Simulation summary

* aqueous-phase reaction of OH⁻ with SiF₃-SiH₂F (Si cluster model) that breaks the Si-Si bond, with 3 extra explicit water molecules and 1 M etchant, via an associative route: LC-ωPBE-D3(BJ)/SMD//B3LYP-D4 (remark: this method missed its lab check) free energy of intermediate 1 (adduct) at 25 °C with respect to the separated reactants -84.3 kJ/mol, ΔG‡ of TS2 (Si–Si scission, 25 °C) measured from the separated reactants 11.4 kJ/mol, ΔG(separated reactants → Int2) at 25 °C, with the bond cleaved and a new substituent on the central atom -3.3 kJ/mol, ΔG‡ of TS3 (step with 2 H transfers) with respect to the separated reactants at 25 °C -1.0 kJ/mol, Gibbs free energy of the product complex relative to the separated reactants at 25 °C -190.0 kJ/mol
* aqueous cleavage of the Si-C bond of SiF₃-C₆H₅ (a cluster model of a low-k film, as made or after a plasma) by F⁻, with 3 extra explicit water molecules and 1 M etchant, via an associative route: ωB97M-V/C-PCM//B3LYP-D4 (remark: this method missed its lab check) free energy of intermediate 1 (adduct) at 25 °C with respect to the separated reactants -20.9 kJ/mol, relative free energy of TS2 at 25 °C (Si-O bond formation, separated reactants taken as zero) -4.1 kJ/mol, ΔG(IM2) relative to isolated reactants (adduct, T = 25 °C) -7.0 kJ/mol, free-energy level of the third transition state relative to the separated reactants, Si-C bond scission with H transfer, 25 °C 91.2 kJ/mol, Gibbs free energy of the product complex relative to the separated reactants at 25 °C -119.2 kJ/mol
* aqueous SiH(SiH₃)F-H + OH⁻ reaction (Si-H cleavage, Si cluster model), with 3 extra explicit water molecules and 1 M etchant, via an associative route: PBE0-D3(BJ)/SMD//B3LYP-D4 (remark: this method missed its lab check) free energy of intermediate 1 (adduct) at 25 °C with respect to the separated reactants -14.4 kJ/mol, ΔG(separated reactants → Int2) at 25 °C, with the bond cleaved and a new substituent on the central atom 15.5 kJ/mol, Gibbs free energy of the product complex relative to the separated reactants at 25 °C -86.5 kJ/mol
* Si-N bond scission by aqueous HF in SiF₃-N(SiH₃)₂ (a model cluster for Si3N4), with 6 extra explicit water molecules and 1 M etchant, via an associative route: ωB97M-V/C-PCM//B3LYP-D4 (remark: this method missed its lab check) free energy of intermediate 1 (adduct) at 25 °C with respect to the separated reactants -0.3 kJ/mol, relative free energy of TS2 at 25 °C (Si-O bond formation, separated reactants taken as zero) 35.4 kJ/mol, ΔG(IM2) relative to isolated reactants (adduct, T = 25 °C) 30.9 kJ/mol, ΔG‡ of TS3 (step with 2 H transfers) with respect to the separated reactants at 25 °C 32.0 kJ/mol, ΔG(separated reactants → adduct IM3) at 25 °C -23.4 kJ/mol, G_rel of the 4th TS (H transfer, 25 °C, zero at separated reactants) -14.1 kJ/mol
* the aqueous cleavage of the Si-Si bond of SiF3-SiH2PH2 (a cluster model of phosphorus-doped silicon) by HF2⁻, 3 further explicit waters, etchant at 1 mol/L, associative path: LC-ωPBE-D3(BJ)/SMD//B3LYP-D4 (remark: this method missed its lab check) free energy of intermediate 1 (adduct) at 25 °C with respect to the separated reactants -14.0 kJ/mol, relative Gibbs energy of TS2 (Si-F formation and H transfer, 25 °C, separated reactants = 0) 10.2 kJ/mol, ΔG(IM2) relative to isolated reactants (adduct, T = 25 °C) -1.0 kJ/mol, Gibbs energy of the third transition state relative to the separated reactants, Si-Si breaks, 25 °C 60.3 kJ/mol, relative Gibbs energy of IM3 at 25 °C (bond broken, new group bound to the center, separated reactants = 0) 42.8 kJ/mol, Gibbs free energy of the product complex relative to the separated reactants at 25 °C -135.2 kJ/mol
* HF₂⁻-mediated W–O bond breaking with NH₄⁺ participation in the WO₃ model compound WO₂(OH)-OWO₂OH in water, with 3 extra waters treated explicitly, 1 mol L⁻¹ preassembled etchant, metal first coordinates the incoming group: r2SCAN-D4/SMD//B3LYP-D4 (remark: this method missed its lab check; includes the metal's uptake of water; the metal may hold too few waters; forms with a further bridge, which can be much lower, were left out) G(first intermediate) − G(separated reactants) at 25 °C (intermediate with the bond intact and a new non-water group on the metal) -80.5 kJ/mol, relative Gibbs energy of TS2 (W-F formation and H transfer, 25 °C, separated reactants = 0) -66.4 kJ/mol, ΔG of the second intermediate vs. separated reactants (bond intact, new ligand other than H2O on the metal, 25 °C) -110.1 kJ/mol, Gibbs free energy of the product complex relative to the separated reactants at 25 °C -74.9 kJ/mol